Calculated properties

Compound; Symmetry; Case; Theory; Remark; Migration barrier for diffusion within the (001) plane (without zero-point energy) [eV]; Migration barrier for diffusion within the (001) plane (with zero-point energy from r2SCAN) [eV]
dinickel silicide (Ni2Si); Pnma, #62; S_i diffusion; RPBE on rescaled r2SCAN geometries; "not checked against measurements; the small cell strains the interstitial, raising its energy; the small cell strains the saddle, raising its energy; an unconverged hop may be higher"; 0.42; 0.41
Ti; P63/mmc; P migration by the interstitial mechanism; PBEsol on rescaled r2SCAN geometries; "not checked against measurements; reaching this path from the most stable site may cost more"; 0.48; 0.45
dipalladium silicide (Pd2Si); P-62m, #189; Cl_i diffusion, path involves Pd kick-out, forming Cl_Pd; r2SCAN+rVV10 on rescaled r2SCAN geometries; "not checked against measurements; the whole cell distorts at a saddle, so it may depend much on the cell's size; the small cell strains the saddle, raising its energy; the barrier within one plane is at rougher settings; one hop wasn't confirmed by a DFT saddle, so a barrier may be higher; a lower path may have been missed"; 2.25; 2.25
Ta5N6; P63/mcm; C migration by the interstitial mechanism, at rest C takes a site of N and pushes that atom out; PBEsol on rescaled r2SCAN geometries; "not checked against measurements; the real crystal is probably full of vacancies, unlike this ideal one"; 3.33; 3.29